{"formula": "W at the Σ7 (321)[-111] symmetric tilt grain boundary in fcc Rh", "case": "substituting on the most compressed Rh site, one solute atom per 0.81 nm²", "xc": "r²SCAN", "remark": "this method missed its lab check", "E_seg vs. substitutional solute in bulk Rh (E_seg < 0: segregation favored) [eV]": -0.01}
{"formula": "Ag segregant at the Ti-terminated Rh(111)/TiN(111) coincidence interface", "case": "most compressed Rh site substituted (one solute per 1.00 nm²), 16:13 commensurate cells, misorientation 13.9°, TiN strains -0.4% and -0.4%", "xc": "r²SCAN", "remark": "not checked against measurements; an idealized interface, with no sites tried inside the TiN", "E_seg vs. substitutional solute in bulk Rh (E_seg < 0: segregation favored) [eV]": -0.18}
{"formula": "P at the coincidence interface of Rh(111) with bcc Ta(110)", "case": "one solute atom per 0.75 nm², matched at 6:5 surface cells, rotated by 19.5°, Ta strained by -0.4% and -2.4%", "xc": "PBEsol", "remark": "not checked against measurements; an idealized interface, with no sites tried inside the Ta", "impurity segregation energy from substitutional solution in bulk rhodium, energetically most favourable site (negative if bound) [eV]": -0.86}
{"formula": "Mn-doped Rh(111)/bilayer graphene coincidence interface", "case": "one solute atom per 0.81 nm², matched at 13:16 surface cells, rotated by 13.9°, graphene strained by -1.6% and -1.6%", "xc": "RPBE+D4", "remark": "not checked against measurements; an idealized interface, with no sites tried inside the graphene; its dispersion energy is unsure; its electronic state is unsure", "impurity segregation energy from substitutional solution in bulk rhodium, energetically most favourable site (negative if bound) [eV]": -0.25}